First-principles data

Within r²SCAN, ZrMoN (P4/nmm) is found to have a SC transition temperature (mu star = 0.10) of 2.9 K and a SC transition temperature (mu star = 0.16) of 0.75 K. Within r²SCAN, ScZrBi (P4/nmm) is found to have a SC transition temperature (mu star = 0.10) of 1.0 K and a SC transition temperature (mu star = 0.16) of 0.22 K. ZrY$_{4}$N$_{5}$ (#87) was studied in r²SCAN, where its SC transition temperature (mu star = 0.10) equals 0.65 K and its SC transition temperature (mu star = 0.16) equals 0.00 K. IrNb$_{3}$ (#223) was studied in r²SCAN, where its SC transition temperature (mu star = 0.10) equals 2.1 K and its SC transition temperature (mu star = 0.16) equals 0.58 K. GaHf$_{2}$ (#140) was studied in PBEsol + spin-orbit coupling, where its SC transition temperature (mu star = 0.10) equals 1.6 K and its SC transition temperature (mu star = 0.16) equals 0.48 K. Within r²SCAN, ZrSc$_{3}$N$_{4}$ (#65) is found to have a SC transition temperature (mu star = 0.10) of 0.13 K and a SC transition temperature (mu star = 0.16) of 0.00 K. Within r²SCAN, B11 AgZr is found to have a SC transition temperature (mu star = 0.10) of 0.00 K and a SC transition temperature (mu star = 0.16) of 0.00 K. Within r²SCAN, RhYGe (#62) is found to have a SC transition temperature (mu star = 0.10) of 0.47 K and a SC transition temperature (mu star = 0.16) of 0.00 K. Pd3Te2 (Cmcm) was studied in PBEsol + spin-orbit coupling, where its SC transition temperature (mu star = 0.10) equals 3.6 K and its SC transition temperature (mu star = 0.16) equals 1.9 K. hafnium (Hf) (#194) was studied in PBEsol + spin-orbit coupling, where its SC transition temperature (mu star = 0.10) equals 6.5 K and its SC transition temperature (mu star = 0.16) equals 4.1 K. Sn$_{2}$Ru (#140) was studied in r²SCAN, where its SC transition temperature (mu star = 0.10) equals 1.3 K and its SC transition temperature (mu star = 0.16) equals 0.36 K. Ti2Ge3Si (Pmma) was studied in r²SCAN, where its SC transition temperature (mu star = 0.10) equals 0.00 K and its SC transition temperature (mu star = 0.16) equals 0.00 K.